DFT results

compound	case	theory	remark	Hf 4f7/2 core-level binding energy (CLBE, from the surface's pre-adsorption vacuum level, aligned to one measured peak) [eV]
HfO2(-111) (monoclinic, fluorinated, F coverage 18.3 nm⁻²)	surface Hf atom (bonded to 3 O, 4 F and H; 2.2 Å below the adsorbate-free surface's top heavy atom) beside intact adsorbed Si2H6, coverage 0.76 per nm²	PBEsol ΔSCF on r2SCAN+rVV10 geometries	its lab check passed, but had no case like this; the surface is metastable, as it has a lower form; its calibration, in a metal, may not carry over; less sure, as electrons probably drifted into a level that the hole pulls down; less sure for a transition metal in a compound	24.18